Co₅NiPt₃ (space group P31m)
functional: EAM (force field)
polycrystalline shear modulus in the Voigt-Reuss-Hill approximation: 57.83 GPa
isotropic Young's modulus in the Voigt–Reuss–Hill (VRH) scheme: 157.6 GPa
highest phonon frequency at q = 0 for the cell used in the calculation: 276.9 cm-1
mixing energy relative to Ni₂Pt and Co₂Pt in the P3̄m1 structure: 0.740 meV atom⁻¹
νH: 0.363
longitudinal wave velocity of the polycrystalline aggregate: 4.370 km/s

Hg₃SSeTe (space group Imm2)
functional: PET-OMat-S (machine-learned potential)
polycrystalline shear modulus in the Voigt-Reuss-Hill approximation: 14.08 GPa
isotropic Young's modulus in the Voigt–Reuss–Hill (VRH) scheme: 37.85 GPa
νH: 0.344
longitudinal wave velocity of the polycrystalline aggregate: 2.827 km/s
shear sound speed (polycrystalline): 1.380 km/s
ΘD (elastic): 146.2 K

ScRhPtPd (space group Pmmm)
functional: MACE-MPA-0 (machine-learned potential)
polycrystalline shear modulus in the Voigt-Reuss-Hill approximation: 69.82 GPa
isotropic Young's modulus in the Voigt–Reuss–Hill (VRH) scheme: 182.7 GPa
νH: 0.308
longitudinal wave velocity of the polycrystalline aggregate: 4.640 km/s
shear sound speed (polycrystalline): 2.443 km/s
ΘD (elastic): 323.1 K

In₄AlSb₅ (space group I4̄)
functional: PET-OMat-S (machine-learned potential)
polycrystalline shear modulus in the Voigt-Reuss-Hill approximation: 19.03 GPa
isotropic Young's modulus in the Voigt–Reuss–Hill (VRH) scheme: 49.08 GPa
C11: 59.72 GPa
C12: 25.85 GPa
C13: 30.93 GPa
C33: 55.13 GPa